With DFT-r2SCAN, we obtain for BiAlCrO₆ in P4₂nm a gap slope with pressure of 3.0 meV/GPa, a theoretical gap slope with log volume of -0.62 eV, a theoretical least direct gap slope with log volume of -0.98 eV, a log moment slope with log volume of 0.41 and a hydrostatic bulk modulus of 208 GPa. With r2SCAN+rVV10, we obtain for BaP in Pbca an electrons per atom (filled shells, Ba 5p) of 6.0, a band centre from the valence band top (filled shells, Ba 5p) of -13.47 eV, an electrons per atom (filled shells, P 3p) of 4.5 and a band centre from the valence band top (filled shells, P 3p) of -2.09 eV. With r2SCAN+rVV10, we obtain for Ba₂Zn₂As₃ in C2/m a hole mass (along b) of 0.22 m_e, a hole mass (at 10° from the normal to the ab plane) of 0.53 m_e and a hole mass (at 10° from a) of 9.9 m_e. Calculations on Cs₂ZrBr₄F₂ in C2/m with r2SCAN+rVV10 yield a volume of 31 Å³ per atom. With DFT-r2SCAN, we obtain for MoPd₄Au in Pmmm a states at Fermi level with spin-orbit coupling of 0.59 per eV per atom. With r2SCAN+rVV10, we obtain for K3DyBi2Se6 in C2/m an electrons per atom (filled shells, Se 4p) of 4.9 and a band centre from the valence band top (filled shells, Se 4p) of -1.55 eV. With DFT-r2SCAN, we obtain for BiMgGaS₄ in Imma an electrons per atom (filled shells, S 3p) of 4.9 and a band centre from the valence band top (filled shells, S 3p) of -2.69 eV. With DFT-r2SCAN, we obtain for Zr₂Pd₄In₃ in P3̄m1 a reflectance (450 nm) of 45 %, a reflectance (550 nm) of 45 %, a reflectance (633 nm) of 44 % and a reflectance (650 nm) of 45 %. Calculations on Sc₃Ni₈Ir in R3m with DFT-r2SCAN yield a states at the Fermi level per eV per atom of its element (Sc 3d) of 0.45, a states at the Fermi level per eV per atom of its element (Ni 3d) of 0.78 and a states at the Fermi level per eV per atom of its element (Ir 5d) of 1.06. With DFT-r2SCAN, we obtain for TbHg in Pm-3m a mean Bader basin volume (Tb) of 18.9 Å³ and a mean Bader basin volume (Hg) of 32.1 Å³. Calculations on NaBaFe₂F₉ in P2₁/c with r2SCAN+U yield a bulk over shear modulus of 2.44, a longitudinal sound speed of 4.41 km/s, a transverse sound speed of 2.27 km/s, a mean sound speed of 2.54 km/s, a Debye temperature of 318 K and a minimum lattice thermal conductivity of 0.88 W/(m K). Calculations on Sr₄P in Pm3̄m with r2SCAN+rVV10 yield a magnetisation of 0.058 T and a spin polarisation at Fermi level of -72 %. Calculations on Cs₂NaNpF₆ in Fm3̄m with r2SCAN+U yield a field gradient Vzz (Cs) of 0.33 ×10²¹ V/m², a field gradient's asymmetry (Cs) of 0.00, a quadrupole coupling size (Cs) of 0.027 MHz, a highest NQR line (Cs) of 0.006 MHz, a field gradient Vzz (Na) of 0.046 ×10²¹ V/m² and a field gradient's asymmetry (Na) of 0.00. Calculations on Mg₈Rh₂Zn in C2/m with DFT-r2SCAN yield a formation energy of -0.3 eV per atom. With r2SCAN+rVV10, we obtain for CaLaCuTe3 in Cmcm a mean Bader charge (Ca) of 1.50 e, a mean Bader charge (La) of 1.70 e, a mean Bader charge (Cu) of 0.12 e and a mean Bader charge (Te) of -1.11 e. With r2SCAN+rVV10, we obtain for AcAlI in P-3m1 a formation energy of -1.1 eV per atom. With DFT-r2SCAN, we obtain for Gd₃CuSnS₇ in P6₃ a volume of 22 Å³ per atom. With DFT-r2SCAN, we obtain for Cs₂ZnPb in Cmcm a hole mass (along a) of 0.81 m_e, a hole mass (along c) of 1.8 m_e and a hole mass (along b) of 3.1 m_e. With DFT-r2SCAN, we obtain for YPt4Ag in F-43m a states at the Fermi level per eV per atom of its element (Y 4d) of 0.70, a states at the Fermi level per eV per atom of its element (Pt 5d) of 0.72 and a states at the Fermi level per eV per atom of its element (Ag 4d) of 0.027. With DFT-r2SCAN, we obtain for BaMg₂Ga₄ in Immm a nearest neighbours (Ga–Ga) of 2.51 Å, a nearest neighbours (Mg–Ga) of 2.72 Å and a nearest neighbours (Ba–Ga) of 3.40 Å. With DFT-r2SCAN, we obtain for Pb₅Ge₃O₁₁ in P6̄ a hole mass (in the ab plane) of 10 m_e. Calculations on ZrNbAl₂ in P4/mmm with DFT-r2SCAN yield a permittivity at 633 nm (ε1) of -2.8 and a permittivity at 633 nm (ε2) of 13. With r2SCAN+rVV10, we obtain for TlLaSiS₄ in P2₁ a theoretical band gap of 2.9 eV. Calculations on Tl₅Mn₃Cl₁₂ in P6̄2m with DFT-HSE06 yield a theoretical band gap of 0.0 eV. Calculations on Mg₃Zr₁₂Ti in P4/mmm with DFT-r2SCAN yield a colour CIELAB (L*) of 80, a colour CIELAB (a*) of 1, a colour CIELAB (b*) of 2 and a colour CIELAB (C*) of 2. Calculations on NaInSiS₄ in Cmcm with DFT-r2SCAN yield a hole mass (along c) of 0.90 m_e, a hole mass (along a) of 1.8 m_e and a hole mass (along b) of 6.6 m_e. With DFT-r2SCAN, we obtain for Sc₃P₂Se in I4/mmm a formation energy of -1.8 eV per atom. With r2SCAN+rVV10 shifted to the HSE06 gap, we obtain for Cs₂NaCmI₆ in Fm3̄m a refractive index at long wavelengths of 1.85, an electronic permittivity of 3.43, a refractive index at 589 nm of 1.90, a Abbe number of 25, an onset of direct absorption at 1 per μm of 4.27 eV and a theoretical onset above band gap of 0.12 eV. Calculations on BaMgB2O5 in P21/c with DFT-r2SCAN yield a mean Bader basin volume (Ba) of 23.6 Å³, a mean Bader basin volume (Mg) of 4.8 Å³, a mean Bader basin volume (B) of 1.6 Å³ and a mean Bader basin volume (O) of 15.8 Å³. Calculations on Zr3TiC2Sb2 in P3m1 with DFT-r2SCAN yield a band centre from the Fermi level (filled shells, Sb 5s) of -9.90 eV, an electrons per atom (filled shells, Sb 5p) of 3.5 and a band centre from the Fermi level (filled shells, Sb 5p) of -3.42 eV. With r2SCAN+U+rVV10, we obtain for NaTlFe2I8 in C2/m a mean Bader basin volume (Na) of 10.0 Å³, a mean Bader basin volume (Tl) of 34.4 Å³, a mean Bader basin volume (Fe) of 14.3 Å³ and a mean Bader basin volume (I) of 51.5 Å³. Calculations on Rb₂CuCl₇ in I4/mmm with r2SCAN+rVV10 shifted to the HSE06 gap yield a refractive index at long wavelengths of 2.34, an electronic permittivity of 5.50, a refractive index at 589 nm of 2.84, a birefringence at long wavelengths of 0.103, a birefringence at 589 nm of 0.683 and an onset of direct absorption at 1 per μm of 1.73 eV.